Computed values

HSE06+D3 run on GaGeSe in R-3m, two-dimensional (2D) nanosheet, 2-layer-thick film finished: calculated Eg = 1.2 eV
AM05 run on Hg3CdMgTe5 in Imm2 (remark: doubtful: it includes the strain energy of another functional's geometry) finished: formation energy per atom = -0.3 eV/atom
SevenNet-0 (machine-learned potential) run on Sc3Se2S in Immm, (100) slab, 9.4 Å thick layer finished: γ_surf = 0.8 J/m2
PBEsol run on Ti2WSi2C5 in R3m, N_C defect (site 5 of 5), doped with 20% nitrogen finished: average DOS within approximately ±0.4 eV of the Fermi level = 0.251 states/eV per atom
OFR2 run on Al2Co3Nb in P4/mmm, Ge_Al defect, sublattice concentration 1/8 (remark: doubtful: it includes the strain energy of another functional's geometry) finished: substitution energy E_sub = 0.6 eV
PBEsol run on TlCO2H, (001)-oriented slab, thickness ~9 Å, Se replacing the outermost O atoms finished: conduction band minimum below the vacuum level = 3.7 eV
HSE06 run on In4Pd2YLa in Amm2 (remark: doubtful: it includes the strain energy of another functional's geometry) finished: formation energy per atom = -0.8 eV/atom
SCAN+rVV10 run on PtHfGe in Pnma finished: calculated occupied-unoccupied gap = 0.000 eV